Calculated properties

formula  space group  case  method  largest lasting moment of a d shell in the paramagnet [μB]  largest instantaneous moment of a d shell [μB]  mass enhancement of the quasiparticles
HfVSn2S8  P3m1  +1% biaxial strain in the (0001) plane  PBEsol+DMFT  1.082  1.946  2.018